We ran LAK on r2SCAN geometries on an O atom (bonded to 2 In and 1 Ga; 2.33 Å from the defect) at an O vacancy (charge +2; the missing O was bonded to 3 In and 1 Ga; nearest metals In at 2.2 Å, Ga at 2.3 Å, In at 2.3 Å, In at 2.8 Å and Ga at 3.1 Å) in amorphous In-Ga oxide (In:Ga = 3:1) (remark: such values missed their lab check; a learned potential made the glass) and found that its nuclear quadrupole coupling constant C_Q of ¹⁷O is 4.96 MHz.

When gaseous VCl3(NH2) is calculated with PBE0-D3(BJ), the d_V-Cl (central atom-ligand bond) is 2.151 Å, the d_V-N (central atom-ligand bond) is 1.788 Å, the q(V) of the central atom, IAO is 1.22 e and the atoms-in-molecules (AIM) charge of the central V atom is 1.92 e.

We ran rev-vdW-DF2//r2SCAN+rVV10 on bis(cyclopentadienyl)dimethylhafnium adsorbed on a full inhibitor layer of butylphosphonic acid (bound by BuPO3H2 + OH* → PC4H10O3* + H2O; 3.4 per nm²) on a-SiO2 with a surface OH coverage of 4.1 per nm² (1.45 nm² cell) (remark: not checked against measurements; one patch of a glass that a learned potential made; the slab has a lower form) and found that its energy change on adsorption of the intact molecule (negative if bound) is -0.77 eV.

We ran r2SCAN+rVV10 on RuO4 adsorbed on a full inhibitor layer of pivalic acid (bound by tBuCOOH → C5H9O2* + ½ H2; 3.4 per nm²) on clean Cu(111) (1.48 nm² cell) (remark: not checked against measurements; the inhibitors move aside, over an unknown barrier) and found that its energy change on adsorption of the intact molecule (negative if bound) is -3.64 eV.